With r2SCAN+rVV10, we obtain for RbCuS (space group Pnma) a 4p orbital population per Rb atom (occupied states) of 6.0, a centre of gravity of the occupied Rb 4p states with respect to the top of the valence band of -11.14 eV, a 3d orbital population per Cu atom (occupied states) of 9.7, a centre of gravity of the occupied Cu 3d states with respect to the top of the valence band of -1.83 eV, a 3p orbital population per S atom (occupied states) of 5.2 and a centre of gravity of the occupied S 3p states with respect to the top of the valence band of -2.69 eV.
With DFT-r2SCAN, we obtain for PbCuScS₃ (space group Cmcm) a 3p orbital population per S atom (occupied states) of 4.8 and a centre of gravity of the occupied S 3p states with respect to the top of the valence band of -3.12 eV.
With r2SCAN+rVV10, we obtain for CaAgSn2Te4 (space group P2/m) a 4d orbital population per Ag atom (occupied states) of 9.9, a centroid of the occupied Ag 4d PDOS (EF = 0) of -4.09 eV, a 5s orbital population per Sn atom (occupied states) of 1.8, a centroid of the occupied Sn 5s PDOS (EF = 0) of -6.16 eV, a 5p orbital population per Sn atom (occupied states) of 2.0 and a 5s orbital population per Te atom (occupied states) of 1.8.
Calculations on IrPd₂Zn₈ (space group Immm) with DFT-r2SCAN yield a 5d orbital population per Ir atom (occupied states) of 8.6, a centroid of the occupied Ir 5d PDOS (EF = 0) of -2.73 eV, a 4d orbital population per Pd atom (occupied states) of 9.6, a centroid of the occupied Pd 4d PDOS (EF = 0) of -3.52 eV, a 3d orbital population per Zn atom (occupied states) of 10 and a centroid of the occupied Zn 3d PDOS (EF = 0) of -7.57 eV.
Calculations on C₁₈H₂₂N₄O₄ (space group P-1) with r2SCAN+rVV10 yield a 2p orbital population per C atom (occupied states) of 2.8, a centre of gravity of the occupied C 2p states with respect to the top of the valence band of -4.46 eV, a 1s orbital population per H atom (occupied states) of 0.7, a centre of gravity of the occupied H 1s states with respect to the top of the valence band of -4.88 eV, a 2p orbital population per O atom (occupied states) of 4.7 and a centre of gravity of the occupied O 2p states with respect to the top of the valence band of -3.10 eV.
With DFT-r2SCAN, we obtain for Y2Ni3PdGe4 (space group P-4m2) a 4s orbital population per Ge atom (occupied states) of 1.4, a centroid of the occupied Ge 4s PDOS (EF = 0) of -9.26 eV, a 4p orbital population per Ge atom (occupied states) of 3.0 and a centroid of the occupied Ge 4p PDOS (EF = 0) of -3.57 eV.
Calculations on C₁₄H₁₁Br₂N₃O₂ (space group P-1) with r2SCAN+rVV10 yield a 2p orbital population per C atom (occupied states) of 2.7, a centre of gravity of the occupied C 2p states with respect to the top of the valence band of -5.19 eV, a 1s orbital population per H atom (occupied states) of 0.7, a centre of gravity of the occupied H 1s states with respect to the top of the valence band of -5.94 eV, a 2p orbital population per O atom (occupied states) of 4.3 and a centre of gravity of the occupied O 2p states with respect to the top of the valence band of -4.72 eV.
With r2SCAN+rVV10, we obtain for Ba₆Bi₃Sb (space group P2₁/c) a 5s orbital population per Sb atom (occupied states) of 1.8, a centre of gravity of the occupied Sb 5s states with respect to the top of the valence band of -7.56 eV, a 5p orbital population per Sb atom (occupied states) of 5.0 and a centre of gravity of the occupied Sb 5p states with respect to the top of the valence band of -0.77 eV.